Task: estimate the r2SCAN result for a (0001) slab of La2 Ni7 (space group #166) (terminated by half a layer of Ni over La).
Answer: direction-averaged surface stress (tensile positive) 3.4 N/m

Q: What does RPA+ on r2SCAN's orbitals give for migration of the He interstitial in silicon (diamond-cubic, neutral charge state)?
A: The 3D migration barrier is 0.76 eV.

Task: estimate the HSE06 result for Si on Zr's site next to Sr on Zr's site in monoclinic ZrO2 (space group P21/c).
Answer: E_bind (positive if bound) for Si(Zr) (q = 0) + Sr(Zr) (q = -2) ⇌ (Si(Zr)-Sr(Zr)) (q = -2) 0.88 eV

Task: estimate the r2SCAN with HSE06 band edges result for N on O's site in BiGaTeO6 (space group P312) (remark: further charges may be stable).
Answer: (0/−1) CTL above the VBM 1.14 eV and (0/−1) CTL below the CBM 2.44 eV

Task: estimate the r2SCAN result for a (310) slab of Al14 Mg13 (space group #229) (terminated by Al over 2 Al (out of MgAl3), Mg, Mg2Al2, MgAl (out of MgAl3) and 2 Mg).
Answer: direction-averaged surface stress (tensile positive) 0.8 N/m

Q: What does r2SCAN with HSE06 band edges give for a Ca-site vacancy in scheelite-type calcium selenate (remark: further charges may be stable)?
A: The (−1/−2) CTL above the VBM is 2.00 eV and the (−1/−2) CTL below the CBM is 3.78 eV.

Task: estimate the r2SCAN+U result for a (01-12) slab of Cr1 Mn3 O6 (space group #148) (terminated by O over O and Mn).
Answer: surface energy γ 1.30 J/m²

Q: What does r2SCAN+rVV10 with HSE06 band edges give for S vacancy in Ba2TiS4 (space group Pnma) (site 8d at 0.17 0.51 0.65) (remark: further charges may be stable; From another starting structure this defect rearranged the whole cell, so a lower form exists, its energies are upper limits, and its levels may be wrong)?
A: The emission linewidth at 300 K for electron capture by the +2 charge state is 0.41 eV.

Task: estimate the r2SCAN with HSE06 band edges result for La incorporated on the Ba sublattice in ordered Ba1.5Sr0.5ZnWO6 (space group #160) (site 3a at 0 0 0.5) (remark: further charges may be stable).
Answer: zero-phonon energy for hole capture at a centre of charge 0 3.83 eV, d_FC (hole capture, initial charge state 0) 0.95 eV, mean energy of the phonons coupled to hole capture by a centre of charge 0 74 meV, S (Huang–Rhys, lower bound) for h⁺ capture at q = 0 12.8, classical energy barrier for hole capture by multiphonon emission at charge 0 2.19 eV and E_em (radiative h⁺ capture, initial charge 0) 2.88 eV

Task: estimate the r2SCAN with HSE06 band edges result for interstitial O in SrGa2O4 (space group P21/c) (remark: further charges may be stable).
Answer: zero-phonon energy for hole capture at a centre of charge -2 2.38 eV, d_FC (hole capture, initial charge state -2) 1.15 eV, E_em (radiative h⁺ capture, initial charge -2) 1.24 eV and emission FWHM at 300 K for hole capture in charge state -2 0.60 eV

Task: estimate the r2SCAN with HSE06 band edges result for Sn incorporated on the In sublattice in pyrochlore indium germanate (in the growth that favours it most) (remark: further charges may be stable).
Answer: defect formation energy with E_F halfway between the VBM and CBM -0.49 eV

Task: estimate the r2SCAN+rVV10 result for Fe1 Pd1 Te4 (space group #10).
Answer: monolayer thickness excluding van der Waals radii 2.95 angstrom, repeat distance per layer in the bulk 5.40 angstrom and nearest atom-pair distance across the interlayer gap 3.40 angstrom